1. Ca2Ni(010) (Pnma, no. 62), 7.9-Å-thick slab: HSE12s E_vac − E_F 2.8 eV
2. MgHfAs2(10-10) (R-3m, no. 166), 6.6-Å-thick slab: TM E_vac − E_F 4.7 eV
3. Ni6ZnGa8(10-11) (R-3, no. 148), 11.1-Å-thick slab: r2SCAN E_vac − E_F 4.6 eV
4. Hf2NbTe6, neutral Te vacancy defect (next to 3 Hf) in a sheet, cell size N_atoms = 27: r2SCAN E_vac − E_F 4.8 eV
5. In2Sb2S3Te3 (Pm, no. 6), two-dimensional (2D) nanosheet, thickness of 2 layers: MGGAC (remark: doubtful) E_vac − E_F 5.4 eV
6. MoRu2(0001) (P63/mmc, no. 194), 13.0-Å-thick slab: WC E_vac − E_F 4.9 eV
7. Pd2Ag2Al(110) (I4/mmm, no. 139), 4.1-Å-thick slab: PBEsol E_vac − E_F 4.7 eV
8. PtAg2Cu3(110) (Pmmm, no. 47), 8.8-Å-thick slab: r2SCAN+SOC E_vac − E_F 4.8 eV